DFT results

compound	symmetry	system	functional	result
Tl2AuF8	C2/m	197Au Mössbauer spectrum	DFT-r2SCAN	quadrupole splitting (QS) at the Au site -0.53 mm/s; principal component of the electric field gradient at the gold site -4.38 ×10²¹ V/m²; Au quadrupolar asymmetry parameter η_Q 0.93
Na3Ca2RuO6	C2/m	-	r²SCAN with spin–orbit coupling	m_orb(Ru) for M ∥ [0.28 0 1] -0.015 μB; m_orb(Ru) for M ∥ b -0.014 μB
Sc3Ir2In	P4/mmm	-	DFT-r2SCAN	principal component of the electric field gradient at the iridium site 11.1 ×10²¹ V/m²; Ir quadrupolar asymmetry parameter η_Q 0.00; unsigned quadrupole coupling constant (QCC) of Ir 219 MHz; highest NQR transition frequency for Ir 109 MHz
BaFeIrAs2	I-4m2	-	DFT-r2SCAN	Fe quadrupolar asymmetry parameter η_Q 0.12